In$_2$O$_3$ (Ia-3) doped on In sites at an atomic ratio Ti/(Ti + In) = 6.25% (1.9×10²¹ cm⁻³), periodic array of neutral dopants, site beside 6 O, at the undoped r2SCAN lattice, site symmetry 2, no spin-orbit coupling
functional: r2SCAN
remark: not checked against measurements; another form is close in energy, and other methods may prefer it
avg. energy of the Ti d level in the CB (vs. VBM): 3.89 eV
lower edge of the resonant Ti d level in the CB with respect to the VBM: 3.60 eV
upper edge of the titanium d resonance in the conduction band with respect to the valence-band maximum: 4.50 eV
Ti d-level filling in the conduction band: 0.0 %
Ti contribution to the Ti d-derived level in the conduction band: 71 %